Simulation summary

LAK on r2SCAN geometries run on Ti-doped InP (F-43m, 6.1×10²⁰ cm⁻³, 3.12% of In sites substituted), periodic array of neutral dopants, undoped r2SCAN+rVV10 lattice, site symmetry -42m, no SOC (remark: not checked against measurements; another form is close in energy, and other methods may prefer it) finished: shift of the valence band maximum on doping, referenced to the host atomic cores = -0.083 eV, fraction of spectral weight preserved at the valence band edge = 92 %, VBM weight on Ti = 2.8 %, VBM spin splitting (minority − majority) = 0.009 eV, E_C(doped) − E_C(undoped) with the host cores aligned = 0.057 eV, band-unfolding weight of the CBM state = 97 %
HSE06 on r2SCAN geometries run on O-doped GaAlAs2 (P-4m2, 1.4×10²¹ cm⁻³, 6.25% of As sites substituted), ordered alloy, periodic array of neutral dopants, at the undoped r2SCAN lattice, site symmetry mm2, no spin-orbit coupling (remark: not checked against measurements; another form is close in energy, and other methods may prefer it) finished: shift of the valence band maximum on doping, referenced to the host atomic cores = -0.162 eV, fraction of spectral weight preserved at the valence band edge = 81 %, VBM weight on O = 1.6 %, VBM spin splitting (minority − majority) = 0.026 eV
HSE06 on r2SCAN geometries run on BP (F-43m) with Ge on 6.25% of the P sites (2.7×10²¹ cm⁻³), periodic array of neutral dopants, at the undoped r2SCAN lattice, no spin-orbit coupling (remark: not checked against measurements) finished: shift of the valence band maximum on doping, referenced to the host atomic cores = 0.419 eV, fraction of spectral weight preserved at the valence band edge = 89 %, VBM weight on Ge = 8.5 %, E_C(doped) − E_C(undoped) with the host cores aligned = 0.153 eV, band-unfolding weight of the CBM state = 98 %, proportion of the CBM wavefunction residing on Ge = 2.7 %
HSE06 on r2SCAN geometries run on Y-doped InSb (F-43m, 4.5×10²⁰ cm⁻³, 3.12% of In sites substituted), periodic doping, neutral charge state, lattice vectors held at pristine r2SCAN+rVV10 values, SOC off (remark: not checked against measurements) finished: shift of the valence band maximum on doping, referenced to the host atomic cores = -0.066 eV, fraction of spectral weight preserved at the valence band edge = 97 %, VBM weight on Y = 2.1 %, E_C(doped) − E_C(undoped) with the host cores aligned = 0.078 eV, band-unfolding weight of the CBM state = 92 %, proportion of the CBM wavefunction residing on Y = 0.2 %